DFT results

Formula, Symmetry, Case, Method, Remark, Result, measured
CrIr, P4/mmm, "(101) surface, 8.6 Å film", DFT-r2SCAN, -, computed band gap E_g 0.00 eV, -
ordered AlP0.5As0.5, No. 122, -, HISS, doubtful, CBM effective mass 0.31 m₀, -
H6AlO4I, C2/c, "Se substituting for I, 1 in 4", r2SCAN+D3(BJ)-ATM, doubtful: it includes the strain energy of another functional's geometry, ΔE_sub 2.46 eV, -
Sc4CSe3, No. 65, -, PET-MAD-S 1.6 (machine-learned potential), -, atomic volume 18.5 Å³ per atom, -
Al5Cu3NiCo (110), No. 99, 6.2 Å thick film, DFT-r2SCAN, -, net spin moment 0.09 μB/atom, -
Ga2MnMo3C2, No. 156, -, DFT-PBEsol, -, atomic volume 12.4 Å³ per atom, -
AlGa7N6P2, No. 156, "Sn replacing P (next to 1 Al and 3 Ga), 1/8 substitution", r2SCAN+SOC, -, electronic DOS in a window of about ±0.4 eV centered on the Fermi energy 0.070 states/eV per atom, -
CuPd3Se6, No. 146, "C replacing Se (site 1 of 2), 1/24 substitution", DFT-r2SCAN, -, electronic DOS in a window of about ±0.4 eV centered on the Fermi energy 0.459 states/eV per atom, -
Rh2Ta, No. 194, "neutral Rh vacancy defect (11-fold site), 36-site supercell, μ_Rh at the Rh-rich limit", optPBE-vdW, doubtful: it includes the strain energy of another functional's geometry, ΔE_f 0.85 eV, -
Ta (0001), No. 194, 5.0 Å thick film, DFT-r2SCAN, -, γ_surf 3.60 J/m², "Ta (bcc, Im-3m): mean surface energy 2.9 J/m² (value for 0 K)"
AlGa2AsTe2S, No. 8, -, DFT (LDA), doubtful: it includes the strain energy of another functional's geometry, formation energy from the elements -0.44 eV per atom, -
UTcC2, Pnma, "(001) surface, 5.5 Å film", DFT-r2SCAN, -, electronic DOS in a window of about ±0.2 eV centered on the Fermi energy 1.133 states/eV per atom, -
Al3Ga3P5As, No. 3, "neutral Ga-on-Al antisite (next to 4 P), 24-atom cell, μ_i = μ_i(pure element)", WC, -, ΔE_f 0.42 eV, -
MoTi3 (110), No. 74, 6.8 Å thick film, DFT-PBEsol, -, ⟨d_NN⟩ 2.606 angstrom; z_max − z_min of the slab's atomic positions 4.657 angstrom; shortest nearest-neighbor distance 2.568 angstrom, -
W2Mo3S5Se5, Cm, -, r2SCAN+rVV10, -, formation energy from the elements -0.87 eV per atom, -
Hf2CrN3, I4/mmm, "(001) surface, 13.1 Å film", DFT-HSE06, -, net spin moment 0.53 μB/atom, -
Ta3Si5C8, No. 6, "In replacing Si (site 3 of 5), 1/10 substitution", PET-MAD-S 1.6 (machine-learned potential), -, ΔE_sub 1.82 eV, -
PtS2, No. 61, "2D form, 2 monolayers", TPSS, -, electron affinity χ 3.76 eV, -
ordered Sc1.5In0.5N, No. 194, "P replacing N, dopant: P, 6.25%", OFR2, -, electronic DOS in a window of about ±0.4 eV centered on the Fermi energy 0.320 states/eV per atom, -
PdAgCu4Sn2, Pm, "neutral Sn vacancy (site 2 of 2), 32-atom cell, from the pure elements", DFT-r2SCAN, -, ΔE_f 1.67 eV, -
Ta2W4CN5, P3m1, -, DFT (LDA), -, electronic DOS in a window of about ±0.4 eV centered on the Fermi energy 0.336 states/eV per atom, -
NiCs2Po2, No. 71, -, DFT-PBEsol, -, computed band gap E_g 0.20 eV, -
Au2Y, No. 139, "Cd replacing Au, 1/18 substitution", DFT-PBEsol, -, ΔE_sub 0.79 eV, -
Cu2TaTiGe4, No. 99, -, DFT-PBEsol, -, electronic DOS in a window of about ±0.4 eV centered on the Fermi energy 0.253 states/eV per atom, -